| Formula | System | Method | Remark | log10 of the net rate per site in s⁻¹ at 250 °C, for this reaction in the absence of competing ones | log10 of the net rate per site in s⁻¹ at 400 °C, for this reaction in the absence of competing ones | log10 of the net rate per site in s⁻¹ at 550 °C, for this reaction in the absence of competing ones |
|---|---|---|---|---|---|---|
| a-SiO2 (4.1 OH/nm²) | reaction O-H* + MoO2Cl2 → O-MoO2Cl* + HCl at a full inhibitor layer of 1,2,4-triazole (bound by triazole + OH* → C2H2N3* + H2O; 3.4 per nm²), less one molecule per cell,, A = 1.45 nm², P = 10 Pa | transition-state theory on ωB97M-V//r2SCAN+rVV10 | not checked against measurements; one patch of a glass that a learned potential made; the slab has a lower form; with estimated vibrations | 1.0 | 0.7 | 0.5 |